Computed values

ωB97X-D3(BJ) gives gaseous RhI(CO)2⁺ (doublet, cation of: dicarbonyliodorhodium) a Hirshfeld charge of the rhodium atom of 0.45 e, a Hirshfeld charge of the iodine atom of 0.21 e, a lowest Hirshfeld charge on any carbonyl ligand of 0.15 e, a Hirshfeld charge of the most positive CO ligand of 0.19 e, a net Hirshfeld spin population at the Rh site of 0.48 and a net Hirshfeld spin population at the I site of 0.50. ωB97X-D3(BJ) gives gaseous RhCp(cod) (name: (1,5-cyclooctadiene)(cyclopentadienyl)rhodium) a Hirshfeld charge of the rhodium atom of 0.35 e, a sum of Hirshfeld atomic charges over the C5H5 ligand of -0.14 e and a Hirshfeld charge on the 1,5-cyclooctadiene ligand of -0.22 e. ωB97X-D3(BJ) predicts that gaseous Rh(O)H⁺ (quartet, cation of: hydridooxorhodium) has a Hirshfeld charge of the rhodium atom of 0.96 e, a Hirshfeld charge of the oxygen atom of -0.02 e, a Hirshfeld charge of the hydrogen atom of 0.06 e, a net Hirshfeld spin population at the Rh site of 1.74, a net Hirshfeld spin population at the O site of 1.24 and a net Hirshfeld spin population at the H site of 0.03. ωB97X-D3(BJ) gives gaseous Rh(acac)(CO) (name: (acetylacetonato)(carbonyl)rhodium) a Hirshfeld charge of the rhodium atom of 0.26 e, a Hirshfeld charge of the acetylacetonate ligand of -0.19 e and a Hirshfeld charge on the CO ligand of -0.07 e. ωB97X-D3(BJ) gives gaseous RhCp(CO)⁻ (doublet, anion of: carbonyl(cyclopentadienyl)rhodium) a Hirshfeld charge of the rhodium atom of 0.02 e, a sum of Hirshfeld atomic charges over the C5H5 ligand of -0.61 e, a Hirshfeld charge on the CO ligand of -0.41 e, a net Hirshfeld spin population at the Rh site of 0.78, a sum of Hirshfeld atomic spin populations over the Cp ligand of 0.12 and a Hirshfeld fragment spin population ρ_spin of the carbonyl ligand of 0.10. ωB97X-D3(BJ) gives gaseous RhCp(NMe3) (name: (cyclopentadienyl)(trimethylamine)rhodium) a Hirshfeld charge of the rhodium atom of 0.12 e, a sum of Hirshfeld atomic charges over the C5H5 ligand of -0.31 e, a Hirshfeld charge on the trimethylamine ligand of 0.19 e, a net Hirshfeld spin population at the Rh site of 1.57, a sum of Hirshfeld atomic spin populations over the Cp ligand of 0.34 and a Hirshfeld spin population on the trimethylamine ligand of 0.09. ωB97X-D3(BJ) gives gaseous RhF⁻ (quartet, anion of: rhodium monofluoride) (remark: a ground state's spin is unsure) a Hirshfeld charge of the rhodium atom of -0.47 e, a Hirshfeld charge of the fluorine atom of -0.53 e, a net Hirshfeld spin population at the Rh site of 2.89 and a net Hirshfeld spin population at the F site of 0.11. ωB97X-D3(BJ) predicts that gaseous RhCp(PMe3) (name: (cyclopentadienyl)(trimethylphosphine)rhodium) (remark: a ground state's spin is unsure) has a Hirshfeld charge of the rhodium atom of 0.09 e, a sum of Hirshfeld atomic charges over the C5H5 ligand of -0.24 e, a Hirshfeld charge on the trimethylphosphine ligand of 0.15 e, a net Hirshfeld spin population at the Rh site of 1.54, a sum of Hirshfeld atomic spin populations over the Cp ligand of 0.35 and a Hirshfeld spin population on the PMe3 ligand of 0.11. ωB97X-D3(BJ) gives gaseous RhHCl⁺ (triplet, rearranged, cation of: chlorohydridorhodium) a Hirshfeld charge of the rhodium atom of 0.71 e, a Hirshfeld charge of the hydrogen atom of 0.19 e, a Hirshfeld charge of the chlorine atom of 0.10 e, a net Hirshfeld spin population at the Rh site of 1.96, a net Hirshfeld spin population at the H site of 0.00 and a net Hirshfeld spin population at the Cl site of 0.04. ωB97X-D3(BJ) gives gaseous Rh(chd) (name: (1,3-cyclohexadiene)rhodium) a Hirshfeld charge of the rhodium atom of 0.19 e, a Hirshfeld charge on the 1,3-cyclohexadiene ligand of -0.19 e, a net Hirshfeld spin population at the Rh site of 0.85 and a Hirshfeld spin population on the 1,3-cyclohexadiene ligand of 0.15. ωB97X-D3(BJ) predicts that gaseous Rh(Me-amd)(C2H4)2⁺ (doublet, cation of: (N,N'-dimethylacetamidinato)bis(ethylene)rhodium) has a Hirshfeld charge of the rhodium atom of 0.50 e, a Hirshfeld charge on the N,N'-dimethylacetamidinato ligand of 0.22 e, a Hirshfeld charge on each ethylene ligand of 0.14 e, a net Hirshfeld spin population at the Rh site of 0.70, a Hirshfeld spin population on the N,N'-dimethylacetamidinato ligand of 0.29 and a Hirshfeld spin population on each ethylene ligand of 0.01. ωB97X-D3(BJ) gives gaseous RhMeCl⁺ (triplet, cation of: chloro(methyl)rhodium) a Hirshfeld charge of the rhodium atom of 0.80 e, a net Hirshfeld charge on the Me ligand of 0.19 e, a Hirshfeld charge of the chlorine atom of 0.01 e, a net Hirshfeld spin population at the Rh site of 1.67, a sum of Hirshfeld atomic spin populations over the methyl ligand of -0.01 and a net Hirshfeld spin population at the Cl site of 0.33.